First-principles data

* beta-Sr₂GeN₂: r2SCAN+rVV10 total magnetic moment per atom 0.0 Bohr magnetons per atom
* rock-salt LaSb (Fm3̄m): DFT (PBE) total magnetic moment per atom 0.0 Bohr magnetons per atom
* wurtzite CoO (P6₃mc): r2SCAN+rVV10 total magnetic moment per atom 0.0 Bohr magnetons per atom
* MnF₄ (P1̄): r2SCAN+U (remark: the magnetic order is undecided) total magnetic moment per atom 0.0 Bohr magnetons per atom